Computed values

| Formula | Symmetry | System | Method | Result |
|---|---|---|---|---|
| Nb2Sn3Ge | Fdd2 | -1.2% uniaxial strain along [001] | hybrid DFT (HSE06) | N(E) within ~0.4 eV of EF 0.404 states/eV per atom |
| Nb2Mn3Al | P4/mmm | on the lattice of V2Mn3Al | DFT (PBEsol) | N(E) within ~0.2 eV of EF 1.118 states/eV per atom; spin polarization near the Fermi level -44.36 %; maximum local spin moment 0.490 μ_B |
| Pd4AgAuSn2 | P4/nmm, tetragonal | - | DFT (r2SCAN) | enthalpy of formation -0.37 eV per atom |
| Ce2AsCl2I | P4mm, tetragonal | - | hybrid DFT (HSE06) | net magnetic moment μ 0.32 μ_B/atom |
| Hg7S3Te4 | R3m, rhombohedral | - | SevenNet-0 (machine-learned potential) | enthalpy of formation -0.14 eV per atom |
| MgHgZn4Te6 | P3m1, trigonal | - | DFT (PBEsol) | CBM effective mass 0.07 m_e |
| NiWSb2 | P6_3/mmc, hexagonal | - | HSE12s | stiffness matrix element C33 225.7 GPa; stiffness matrix element C44 122.3 GPa; Hill-averaged Poisson ratio 0.291; vL (polycrystal) 4.706 km/s; polycrystalline transverse sound velocity 2.557 km/s; Debye temperature ΘD from the average sound velocity 322.6 K |
| Mg3La4Ge | P4/mmm, tetragonal | +1.5% (110) biaxial strain, out-of-plane dimension fixed | DFT (PBEsol) | N(E) within ~0.2 eV of EF 0.980 states/eV per atom; elastic strain energy 3.896 meV per atom; direction-averaged in-plane stress σip (positive for tension) 1.430 GPa |